First-principles data

Task: estimate the r2SCAN meta-GGA result for Ta3N2 (Pmn21).
Answer: formation energy from the elements -1.10 eV atom⁻¹

Q: What does r2SCAN+rVV10 give for rhombohedral quicksilver?
A: The formation energy from the elements is 0.00 eV atom⁻¹.

Task: estimate the r2SCAN meta-GGA result for K3CuSb2 (C2/c, #15).
Answer: formation energy from the elements -0.36 eV atom⁻¹

Q: What does r2SCAN meta-GGA give for NiZn2Al (Pm, #6)?
A: The formation energy from the elements is -0.29 eV atom⁻¹.

Task: estimate the r2SCAN meta-GGA result for Zr2CrAg (P4/nmm) (no spin).
Answer: formation energy from the elements 0.07 eV atom⁻¹

Task: estimate the r2SCAN+rVV10 result for tellurium(IV) oxide (TeO2) (C2/c, #15).
Answer: formation energy from the elements -1.11 eV atom⁻¹
Experimentally, TeO2 (P41212) has a formation enthalpy of -322.6 kJ/mol, or -1.115 eV/atom (298 K).

Q: What does r2SCAN meta-GGA give for Ir3Cu5 (R-3m, #166)?
A: The formation energy from the elements is 0.06 eV atom⁻¹.

Q: What does r2SCAN meta-GGA give for Ba3RhSe5 (C2/m)?
A: The formation energy from the elements is -1.69 eV atom⁻¹.

Q: What does DFT (PBEsol) give for NbMnGe (P-62m, #189)?
A: The formation energy from the elements is -0.39 eV atom⁻¹.

Task: estimate the r2SCAN meta-GGA result for TaRhZn (P4/mmm, #123).
Answer: formation energy from the elements -0.45 eV atom⁻¹

Q: What does BEEF-vdW give for NbFe6Ga5 (Cmmm, #65)?
A: The formation energy from the elements is -0.07 eV atom⁻¹.

Q: What does r2SCAN meta-GGA give for YCu3O6 (C2/c)?
A: The formation energy from the elements is -1.43 eV atom⁻¹.

Task: estimate the r2SCAN+rVV10 result for Cu2RuS3 (I4/mmm, #139).
Answer: formation energy from the elements -0.15 eV atom⁻¹

Task: estimate the r2SCAN meta-GGA result for Li3Mn2Ga2Te7 (C2, #5).
Answer: formation energy from the elements -0.68 eV atom⁻¹

Q: What does r2SCAN+rVV10 give for Li6SbOF (F-43m, #216)?
A: The formation energy from the elements is -1.52 eV atom⁻¹.

Q: What does r2SCAN meta-GGA give for Co2Hf2NbN5 (P63/mmc, #194)?
A: The formation energy from the elements is -1.00 eV atom⁻¹.

Q: What does r2SCAN meta-GGA give for TaFeAl2 (P3m1)?
A: The formation energy from the elements is -0.23 eV atom⁻¹.

Q: What does r2SCAN+rVV10 give for BiNbSe4 (P3, #143)?
A: The formation energy from the elements is -0.67 eV atom⁻¹.

Q: What does r2SCAN meta-GGA give for calcium scandium oxide (CaSc2O4) (Fd-3m, #227)?
A: The formation energy from the elements is -3.67 eV atom⁻¹.

Task: estimate the r2SCAN+rVV10 result for ZrWO5 (P-1, #2).
Answer: formation energy from the elements -2.84 eV atom⁻¹

Q: What does r2SCAN+rVV10 give for NbSe (C2/m)?
A: The formation energy from the elements is -0.86 eV atom⁻¹.

Q: What does r2SCAN+rVV10 give for CdAl3Sb5 (C2, #5)?
A: The formation energy from the elements is -0.13 eV atom⁻¹.

Q: What does r2SCAN meta-GGA give for BaCoTe3 (P21/m, #11)?
A: The formation energy from the elements is -0.86 eV atom⁻¹.

Task: estimate the r2SCAN+U+rVV10 result for VMoF8 (P21, #4).
Answer: formation energy from the elements -2.84 eV atom⁻¹

Task: estimate the r2SCAN+U+rVV10 result for CrTiF8 (P-1, #2).
Answer: formation energy from the elements -3.09 eV atom⁻¹

Task: estimate the r2SCAN+rVV10 result for Pt2Ga2Te5 (P-3m1, #164).
Answer: formation energy from the elements -0.43 eV atom⁻¹

Task: estimate the r2SCAN+U result for ZnSc2CrO6 (P1, #1).
Answer: formation energy from the elements -2.88 eV atom⁻¹

Task: estimate the r2SCAN+rVV10 result for CuAuTa2Se5 (C2/m, #12).
Answer: formation energy from the elements -0.66 eV atom⁻¹

Q: What does r2SCAN+rVV10 give for AgHg4SbTe3 (P-43m)?
A: The formation energy from the elements is -0.02 eV atom⁻¹.

Task: estimate the r2SCAN meta-GGA result for NbFeSn (F-43m).
Answer: formation energy from the elements -0.03 eV atom⁻¹

Task: estimate the r2SCAN meta-GGA result for Sc3SiB4 (P-6m2).
Answer: formation energy from the elements -0.78 eV atom⁻¹

Task: estimate the r2SCAN meta-GGA result for Y4Mn3Ga4Al (R3m, #160).
Answer: formation energy from the elements -0.44 eV atom⁻¹